Calculated properties

- RbLiMgS2 (space group I-4m2): DFT (PBEsol) electron effective mass 0.28 m_e
- Cd2Mn3SSe4 (space group R3m): r²SCAN+rVV10 (remark: not the ground state) electron effective mass 0.09 m_e
- Au2Al (space group Cmc21): optB86b-vdW computed band gap 0.00 eV [lab value: Au2Al (phase not stated): band gap = 0 eV (metallic, no gap)]
- Pb2CdSSe2 (space group P-3m1): r2SCAN meta-GGA volume 26.3 Å³/atom
- AlInO2Cl2 (space group Pmm2): PBEsol+D3(BJ) computed band gap 3.08 eV
- WTaN2 (space group P3m1), using the WMoN2 cell parameters: DFT (PBEsol) density of states within about 0.2 eV of the Fermi level 0.757 states/eV per atom, mean Fermi velocity 2.715 10⁵ m/s, Drude plasma energy (mean over directions) 4.131 eV, Drude plasma energy (in the basal plane) 4.363 eV, Drude plasma energy (along c) 3.622 eV, resistivity times mean free path, ρλ (mean over directions) 9.548 10⁻¹⁶ Ω m²
- LaNiCuGa (space group R3m): HSE03 lowest optical phonon at the zone centre (negative if imaginary) 84.53 cm⁻¹
- BaSrCdSb2 (space group Cmc21): r2SCAN meta-GGA hole mass (harmonic mean over directions) 0.263 m_e
- MgPbCdSnTe4 (space group P2/m): SCAN energy of mixing from Pb2CdSnTe4 and Mg2CdSnTe4 in the P2/m structure 8.121 meV/atom
- SrNiAgZn (space group R3m): r2SCAN meta-GGA lowest optical phonon at the zone centre (negative if imaginary) 74.72 cm⁻¹
- Mo2O3 (space group R-3c), +1.5% uniaxial strain along [11-20]: r²SCAN+SOC volume 10.5 Å³/atom
- Sb2InGaS6 (space group R3): r2SCAN meta-GGA hole mass (harmonic mean over directions) 0.670 m_e, highest zone-centre vibration of the computed cell 333.4 cm⁻¹
- Cu3TaS4 (copper tantalum sulfide) (space group P-43m): DFT-LDA volume 17.7 Å³/atom
- RbOsF6 (space group R-3m): DFT (PBEsol) electron effective mass 5.27 m_e
- PtSb2 (platinum diantimonide) (space group Fm-3m): DFT-LDA density of states within about 0.2 eV of the Fermi level 0.345 states/eV per atom
- Hf2Cr3Mn (space group R-3m), +3.6% uniaxial deformation along [11-20], cell otherwise fixed: r2SCAN meta-GGA (remark: without LO-TO splitting) highest zone-center phonon 325 cm-1